First-principles data

Crystal, Symmetry, Case, Theory, Remark, Result
AuPd2V, "P4/mmm, no. 123", -0.75% uniaxial deformation along [100], PBEsol, -, volume per atom 14.7 Å^3/atom
KBC, "P-6m2, no. 187", -, mBEEF, doubtful, hole effective mass (harmonic mean over directions) 0.457 mₑ